DFT results

vacancy-ordered double perovskite Cs2SnI6, titanium atom occupying a tin lattice site, 1 of 4 replaced by LDA (remark: doubtful: it includes the strain energy of another functional's geometry) → substitution energy -2.3 eV